α-Ga₂O₃, Hf-on-Ga substitution (Hf_Ga), q = +1 by PBEsol → on-site IFC of Hf (softest axis) 23.2 eV/Å², on-site force constant of Hf along the intermediate principal axis 27.7 eV/Å², maximum principal value of the onsite force-constant tensor Φii of the hafnium atom 27.7 eV/Å²
fluorinated bixbyite In2O3(111), with 3.4 bridging F per nm², after adsorbing 2.3 HF per nm², 1.78 nm² cell by RPBE//r²SCAN+rVV10 (remark: a rebuilt layer, which a real surface needn't reach) → modification-induced vacuum level shift, measured against the potential deep inside the slab 0.21 eV
polar dissociation of an isolated MgCl(SH) molecule to Mg(SH)⁺ and Cl⁻ by electron impact by B2GP-PLYP-D3(BJ)//ωB97X-D3(BJ) (remark: not checked against measurements) → thermochemical threshold at 0 K 8.46 eV
non-crystalline In–Ga–Zn oxide with [In]:[Ga]:[Zn] = 10:1:1, O atom (bonded to 3 In; 2.58 Å from the defect) at interstitial H (charge -1; as a hydroxyl; nearest metals In at 2.6 Å, In at 2.6 Å, In at 2.8 Å, In at 2.9 Å and In at 3.0 Å) by LAK on r²SCAN geometries (remark: such values missed their lab check; a learned potential made the glass; it may ionize in a larger cell; metals trap two of the electrons, and in HSE06 such forms are almost never as stable as charge +1; includes a lasting rearrangement of the glass; the sign means little, as η is near 1) → ¹⁷O quadrupolar coupling constant C_Q -3.92 MHz
Si-N cleavage reaction in silicon nitride wet etching by aqueous OH⁻ (model cluster Si(NH₂)₃-NHSiH₃), 3 added explicit waters, c(etchant) = 1 mol/L, along the associative path by r²SCAN-D4/SMD//B3LYP-D4 (remark: this method missed its lab check) → free energy of the pre-reaction complex with respect to the isolated reactants at 25 °C 21.7 kJ/mol, ΔG of TS1 for Si-O bond formation at 25 °C with respect to the separate reactants 60.3 kJ/mol, G(first intermediate, adduct) − G(separated reactants) at 25 °C 34.0 kJ/mol, relative free energy of the second transition structure (H transfer) at 25 °C, with the sum of the isolated reactants set to zero 53.1 kJ/mol, ΔG of the second intermediate vs. separated reactants (adduct, 25 °C) 57.2 kJ/mol, Gibbs free energy change from the separated reactants to the product complex at 25 °C -19.5 kJ/mol
tetragonal (P42/nmc) Hf0.5Zr0.5O2 with Gd on 12.5% of the cation sites and compensating vacancies on 3.12% of the O sites, clamped to the polar phase's (111) plane at -2% biaxial strain, in its own lowest orientation, one quasi-random Hf14Zr14Gd4O62 cell by r²SCAN+rVV10 (remark: the tetragonal cell is distorted, and is tetragonal only on average; nearer to cubic than to tetragonal) → mean Born charge of gadolinium 4.07 e, mean Born charge of hafnium 5.25 e, mean Born charge of zirconium 5.35 e, mean Born charge of oxygen -2.66 e
gas-phase dissociative ionization e⁻ + Sn(OH)(OiPr) → Sn(OiPr) + OH⁺ + 2 e⁻ by r²SCAN-D4//ωB97X-D3(BJ) (remark: not checked against measurements) → thermochemical threshold at 0 K 17.03 eV
amorphous WO3 with 4.1 OH per nm² (a model of tungsten's native oxide), reaction C3H9OSi* + H* → C3H10OSi at a full inhibitor layer of (dimethylamino)trimethylsilane (bound by SiMe3(NMe2) + H* → SiC3H9* + C2H7N; 2.7 per nm²), 1.46 nm² cell by transition-state theory on ωB97M-V//r²SCAN+rVV10 (remark: r2SCAN+rVV10 missed its lab check on layers' densities and losses; no saddle was found; one patch of a glass that a learned potential made; the loss may only thin the layer) → log10(r_net / s⁻¹) per site at 150 °C, competing reactions neglected -14.1, log10(r_net / s⁻¹) per site at 250 °C, competing reactions neglected -7.7, log10(r_net / s⁻¹) per site at 350 °C, competing reactions neglected -3.4, log10(r_net / s⁻¹) per site at 450 °C, competing reactions neglected -0.3
hydrogen-terminated silicon (110) with one Si-H bond per top-layer atom, etch step (*Si)(*SiH)2SiH + H2O(g) → (*Si)(*SiH)2Si(OH) + H2(g) (H2O replacing H), computational cell spanning 1.25 nm² in the surface plane by HSE06-D3(BJ)//r²SCAN+rVV10 with a ωB97M-V cluster correction (remark: not checked against measurements) → ΔE_ads prior to reaction (< 0 when bound) -0.12 eV, overall reaction energy (isolated reactants to isolated products) -0.55 eV, E(adsorbed products) − E(separated reactants) -0.60 eV, desorption energy of the gas-phase product 0.05 eV
Au in Fm3̄m, unsupported (110) film with a thickness of 0.73 nm, made, 5 monolayers, 300 K, transport along [11̄0], projected onto atomic spheres by r²SCAN → relative contribution of atomic layer 1 from the top to the ballistic conductance 20.0 %, relative contribution of atomic layer 2 from the top to the ballistic conductance 20.3 %, relative contribution of atomic layer 3 from the top to the ballistic conductance 19.4 %
clean Ru(0001) surface, reaction Hf(NMe2)4 → C8H23HfN4* + H* (by C-H scission; Hf(NMe2)4 = tetrakis(dimethylamido)hafnium) at a full inhibitor layer of HCOOH (bound by HCOOH → CHO2* + ½ H2; 7.6 per nm²), less one molecule per cell,, lateral cell area 1.57 nm², under 10 Pa of gas by transition-state theory on rev-vdW-DF2//r²SCAN+rVV10 (remark: not checked against measurements; assumes that the H is carried off; the inhibitors move aside, over an unknown barrier; with estimated vibrations) → log10(r_net / s⁻¹) per site at 150 °C, competing reactions neglected -2.8, log10(r_net / s⁻¹) per site at 250 °C, competing reactions neglected -3.6, log10(r_net / s⁻¹) per site at 350 °C, competing reactions neglected -4.0
perovskite SrTiO3 with 1 Ba for Sr in 4 formula units, (110) film clamped to the lattice of SrRuO3, space group Pm, pseudocubic axes a ≤ b by PBEsol on r²SCAN+rVV10 geometries (remark: this method missed its lab check; functionals give different space groups; for one orientation of the dopants) → high-frequency dielectric constant along a 6.15, ε∞ along b 6.15, high-frequency dielectric constant along c 6.30
zinc-blende SiGe, P-vacancy pair (P_Si–Va_Si), an ordered alloy, charge 0, spin 1/2, about C1 symmetry, nucleus: P with 4 Ge at 2.38 to 2.44 Å, part of the defect, 4.58 Å from the atom with the most spin by HSE06 (remark: the ground state is unsure) → spin density integrated over the atom's Voronoi cell 0.002 electrons, integrated p spin density inside the atomic PAW sphere -0.001 electrons
gaseous BEt, name: ethylboron by binary-encounter-Bethe (BEB) theory on Hartree-Fock orbitals with an ωB97M-V threshold (remark: not checked against measurements) → Maxwellian-averaged ionization rate coefficient at an electron temperature of 2 eV 3.6e-16 m³/s, Maxwellian-averaged ionization rate coefficient at an electron temperature of 3 eV 2.3e-15 m³/s, Maxwellian-averaged ionization rate coefficient at an electron temperature of 5 eV 1.2e-14 m³/s, Maxwellian-averaged ionization rate coefficient at an electron temperature of 10 eV 5.7e-14 m³/s
CH-covered Al/Sc-terminated Al₃Sc(111), 1.16 nm² of surface per periodic cell by r²SCAN+rVV10//rev-vdW-DF2 (remark: not checked against measurements; the surface itself rearranges; may be far too high, as forms that rebuild the surface were set aside) → E_f per adsorbate at 9.5 nm⁻² (average, referenced to CH₄(g) and H₂(g)) 1.28 eV
gas-phase TaCl₅ + Zn(C₂H₅)₂ ligand-exchange product complex before dissociation into Ta(C₂H₅)Cl₄ and Zn(C₂H₅)Cl, spin-zero state by ωB97M-V//ωB97X-D3(BJ) (remark: not checked against measurements) → enthalpy minus the summed enthalpies of the isolated reactants, all at 298 K -109.0 kJ/mol
reaction in which OH⁻, accompanied by N(CH₃)₄⁺, splits the Si–N bond of the silicon nitride model fragment Si(NH₂)₂F-NHSiH₃ in an aqueous medium, extra explicit H2O: 3, etchant: 1 mol/L, preassociated, mechanism: associative by ωB97M-V/SMD//B3LYP-D4 (remark: this method missed its lab check) → free energy of the pre-reaction complex with respect to the isolated reactants at 25 °C 23.8 kJ/mol, Gibbs energy of activation for TS1 measured from the separated reactants (Si-O formation and H transfer, 25 °C) 42.1 kJ/mol, G(first intermediate, adduct) − G(separated reactants) at 25 °C -10.6 kJ/mol, relative free energy of the second transition structure (H transfer) at 25 °C, with the sum of the isolated reactants set to zero 29.7 kJ/mol, ΔG of the second intermediate vs. separated reactants (adduct, 25 °C) 26.8 kJ/mol, Gibbs free energy change from the separated reactants to the product complex at 25 °C -32.9 kJ/mol
V_O near the a-Al₂O₃/a-SiO₂ interface, distance to interface 1 = 4.4 Å, in a-Al₂O₃, Al coordination number 3 by HSE06 (remark: one site in one model; one charge is only metastable; the glass itself may hold the carrier; this method missed its lab check) → 0/-1 CTL referenced to the VBM of amorphous Al₂O₃ 5.45 eV, trap depth below the conduction band of amorphous Al₂O₃, 0/-1 transition -0.01 eV, 0/-1 CTL referenced to the VBM of amorphous SiO₂ 5.97 eV, trap depth below the conduction band of amorphous SiO₂, 0/-1 transition 1.50 eV
the gas-phase protolysis NbI5 + N2H4 → Nb(NH2NH)I4 + HI by transition-state theory with Eckart tunneling on PW6B95-D3(BJ)//ωB97X-D3(BJ) (remark: the same calculation in ωB97M-V missed its lab check on rates; overstated, as the saddle lies below the reactants) → common logarithm of the high-pressure limiting rate coefficient in cm³ molecule⁻¹ s⁻¹ at 100 °C -10.1, common logarithm of the high-pressure limiting rate coefficient in cm³ molecule⁻¹ s⁻¹ at 200 °C -11.2, common logarithm of the high-pressure limiting rate coefficient in cm³ molecule⁻¹ s⁻¹ at 300 °C -12.0, common logarithm of the high-pressure limiting rate coefficient in cm³ molecule⁻¹ s⁻¹ at 400 °C -12.5
reaction Ir(CH2CHCHCH2)(Cp)* → Ir(CH2CHCHCH2)* + (Cp)* on Ir(211) by optB88-vdW//rev-vdW-DF2 (remark: the same calculation in rev-vdW-DF2 missed its lab check; the saddle has no imaginary mode on a rigid slab; the barrier may be far too high, as the path may not begin at the reactant's lowest pose; DFT didn't follow the whole path) → barrier height from the adsorbed reactant to the transition state 0.77 eV, transition-state energy referenced to the vapour-phase reactant -3.52 eV
Mo-substituted orthorhombic Pca2_1 HfO₂ (Mo on 12.5% of cation sites) compensated by vacancies on 6.25% of cation sites, cell and ions relaxed to zero stress, single Hf₂₆Mo₄O₆₄ SQS cell, single-domain state, 1 along the long axis, 3 along P measured from the fluorite phase by PBEsol (remark: not checked against measurements; uncertain, as one strain is very soft; functionals disagree widely) → piezoelectric modulus d33 -3.1 pm/V
bare, unpassivated (110) RuAl, C atom (in C4H10AlO; bonded to 3 H and Al) of reacted AlMe2(OiPr) (split into C4H10AlO (on Al and Ru) and CH3 (on Ru)), coverage 1.00 × 10¹⁴ cm⁻² by RPBE ΔSCF on r²SCAN+rVV10 geometries (remark: its lab check passed, but had no case like this; other products may be lower; the hole is probably overscreened in this small cell) → C 1s core-electron binding energy (CEBE) from EF on a scale anchored to one measured line 283.68 eV
gaseous ReO, name: rhenium monoxide by CCSD(T)//ωB97X-D3(BJ) (remark: a ground state's spin is unsure; lacks the spin-orbit correction) → vertical ionization energy 8.38 eV
a vacancy of O at the 180° domain wall on (100) in polar orthorhombic (Pca21) ZrO2, with the tetragonal pattern reversed and the polar layers in register, charge +2, defect at (0.25, 0.25, 0.25) of the non-polar parent's cell, 4-fold O site, one defect per 51 Å² of wall, wall moving with oxygen crossing the cation plane by HSE06 on r²SCAN+rVV10 geometries (remark: not checked against measurements) → clean-wall barrier for an equal wall area 0.079 eV
non-crystalline In–Ga–Zn oxide with [In]:[Ga]:[Zn] = 3:1:2, Zn atom (bonded to 4 O; 3.18 Å from the defect) at interstitial H (charge -1; as H on metal; nearest metals Zn at 1.7 Å, In at 1.9 Å, Ga at 2.4 Å, Zn at 3.2 Å and In at 3.3 Å) by r²SCAN (remark: not checked against measurements; a learned potential made the glass; usually not the lowest form at this charge; without the cell's charged background, about 0.2 eV higher per unit of positive charge; with the core hole its sign may differ) → initial-state ΔBE(Zn 1s) vs. the Zn mean in the defect-free film -0.18 eV, ΔEB(Zn 1s, initial state) with respect to the same site in the defect-free cell -0.07 eV
Nb-substituted orthorhombic Pca2_1 Hf₀.₅Zr₀.₅O₂ (Nb on 12.5% of cation sites) compensated by vacancies on 3.12% of cation sites, zero external stress, single Zr₁₄Hf₁₃Nb₄O₆₄ SQS cell, concerted ferroelectric switching by O migration across the cation layers via Pbcm by r²SCAN (remark: the same calculation in r2SCAN+rVV10 missed its lab check; real films switch at far lower fields) → intrinsic coercive field from max. dE/dP along the path, forward switching 16.8 MV/cm, theoretical intrinsic coercivity from the steepest slope of the polarization-reversal path, backward 19.8 MV/cm
normally bonded O atom near the interface of amorphous Al₂O₃ on bixbyite In₂O₃(001), 3.1 Å into the amorphous Al2O3 from interface 2, total charge +1, reaction: O-H → H on another O, sought towards the channel's middle by r²SCAN (remark: one path at one site in one model; may include a change elsewhere in the stack; an end point may not be fully relaxed; the products have a lower arrangement; only H's modes are counted; not checked against measurements) → vibrational zero-point term in the forward activation barrier for ¹H -0.140 eV, zero-point energy correction to the forward activation energy, with deuterium -0.099 eV, zero-point contribution to the barrier of the back reaction with hydrogen -0.136 eV, zero-point energy correction to the reverse barrier for deuterium -0.096 eV, ZPE correction to ΔE_rxn with ordinary hydrogen (protium) -0.004 eV, reaction ZPE change, products minus reactants, with D -0.003 eV
beta-Si₃N₄ in P6₃/m, S-on-N substitution (S_N), charge state -3, at the N site coordinated by 3 Si at 1.73–1.74 Å by r²SCAN (remark: such values missed their lab check; the frozen core may make Si's shifts 10 to 20% too large) → Si 2p EB(defective) − EB(pristine) in the initial-state picture for an atom 1.4 Å from the defect centre -1.86 eV, mean initial-state Si 2p binding energy shift of 2 atoms at 2.1 Å from the defect centre, relative to the pristine crystal -2.37 eV, Si 2p EB(defective) − EB(pristine) in the initial-state picture for an atom 2.5 Å from the defect centre -1.35 eV, Si 2p EB(defective) − EB(pristine) in the initial-state picture for an atom 3.9 Å from the defect centre -1.06 eV
gas-phase dissociative electron attachment e⁻ + c-C5F10 → C5F9 (SMILES F[C]1C(F)(F)C(F)(F)C(F)(F)C1(F)F) + F⁻, parent molecule: decafluorocyclopentane by r²SCAN-D4//ωB97X-D3(BJ) (remark: not checked against measurements) → thermochemical threshold at 0 K 1.32 eV
two-atom system of uncharged Ga and Sr in free space, lowest-energy state found, zero impact parameter, as a function of c.m. collision energy by scalar-relativistic Hartree-Fock (remark: not checked against measurements) → turning-point distance for a collision energy of 1 eV 2.437 Å, turning-point distance for a collision energy of 3 eV 2.147 Å, turning-point distance for a collision energy of 10 eV 1.766 Å, turning-point distance for a collision energy of 30 eV 1.423 Å, turning-point distance for a collision energy of 100 eV 1.090 Å, turning-point distance for a collision energy of 300 eV 0.829 Å
Pd₂B in Pnnm, (011) single crystal, in-plane transport perpendicular to [100], fully diffuse surface scattering (p = 0) by r²SCAN + a Boltzmann size-effect model (remark: not checked against measurements; its bulk resistivity comes from a calculation that missed its lab check) → electrical resistivity as a 5 nm thin film at 295 K 20.3 uOhm cm, electrical resistivity as a 10 nm thin film at 295 K 16.2 uOhm cm, electrical resistivity as a 20 nm thin film at 295 K 14.0 uOhm cm
wurtzite GaN with Lu on 16.7% of the cation sites, (0001) film at 0% biaxial strain, one quasi-random Ga40Lu8N48 cell, single domain by r²SCAN+rVV10 → clamped-ion piezoelectric coefficient e33 -0.85 C/m², ionic contribution to the piezoelectric coefficient e33 2.11 C/m², C33 (clamped-ion) 401 GPa